DFT-r2SCAN predicts that La2Ag2ZnHgGa4 (space group C222) has a mean bond length at the Hg site for 4-fold coordination of 2.724 Å.
DFT-r2SCAN gives ZnHg3S4 (space group Amm2) a mean bond length at the Hg site for 4-fold coordination of 2.562 Å.
DFT-r2SCAN gives LaZn2HgSi (space group Fmm2, #42) a mean bond length at the Hg site for 4-fold coordination of 2.632 Å.